DFT results

Task: estimate the optB88-vdW//rev-vdW-DF2 result for rock-salt TaC [Fm-3m] (remark: not checked against measurements).
Answer: harmonic free energy of formation at 200 °C -0.664 eV/atom, harmonic free energy of formation at 300 °C -0.663 eV/atom and harmonic free energy of formation at 400 °C -0.662 eV/atom

Task: estimate the ωB97M-V//ωB97X-D3(BJ) result for gaseous In(OMe)2 (name: dimethoxoindium).
Answer: In 5s share of the orbital emptied by vertical ionization 40 %, O 2p share of the orbital emptied by vertical ionization 34 %, In 5p share of the orbital emptied by vertical ionization 15 %, share of the orbital emptied by vertical ionization that lies outside the free atoms' occupied shells 5 % and root-mean-square radius of the orbital emptied by vertical ionization 2.0 Å

Q: What does PBEsol + Landauer transport give for S at the Σ13 (320)[001] symmetric tilt grain boundary in fcc Cu (substituting for Cu, 4.34 solute atoms per nm²) (remark: the same calculation in r2SCAN missed its lab check on pure metals' clean boundaries; the solute changed the boundary's structure; may not be converged)?
A: The specific resistance added to the clean boundary's is 0.543 fΩ m², the specific resistance is 0.659 fΩ m², the mean electron reflection probability is 43.5 % and the Landauer conductance per area is 0.6598 ×10¹⁵ S/m².

Task: estimate the scalar-relativistic r2SCAN result for an isolated neutral Sb–Cs atom pair (lowest electronic state found, positive if the Cs end is positive).
Answer: dipole moment (0.35 Å apart) 4.28 D, dipole moment (0.4 Å apart) 1.35 D, dipole moment (0.45 Å apart) 0.11 D, dipole moment (0.5 Å apart) -0.56 D, dipole moment (0.6 Å apart) 1.14 D and dipole moment (0.7 Å apart) 0.28 D